DFT results

With HSE06+D3(BJ), we obtain for a neutral missing As atom in Ga<sub>3</sub>P<sub>2</sub>As in P-4m2 (24-atom cell) (remark: doubtful) a net spin moment of the cell of 0.000 μB and a largest spin moment on one atom of 0.000 μB.
With r2SCAN, we obtain for a substitutional Cl impurity at the O site in normal spinel Mg<sub>2</sub>TiO<sub>4</sub> in Fd-3m (12.5% Cl) a net spin moment of the cell of 1 μB and a largest spin moment on one atom of 0.367 μB.
With PBE, we obtain for a neutral Nb vacancy (3-fold site) in NaLiNb2O6 in R3 (40-atom cell) (remark: doubtful) a net spin moment of the cell of 3 μB.
Calculations on a neutral Zr vacancy (site 2 of 2) in Zr2GeSiO8 in I-4 (24-atom cell) with PBE yield a net spin moment of the cell of 4 μB and a largest spin moment on one atom of 0.460 μB.